DFT results

Q: What does r2SCAN meta-GGA give for the C_i–S_Cu defect pair in Cu (space group Fm3̄m) (108-atom host supercell)?
A: The C–S distance in the lowest-energy configuration found is 3.43 angstrom.

Task: estimate the ωB97X-D3(BJ) result for gaseous CS2⁻ (doublet, anion of: carbon disulfide).
Answer: centre-to-ligand C–S distance 1.624 angstrom and S-C-S bond angle 145 °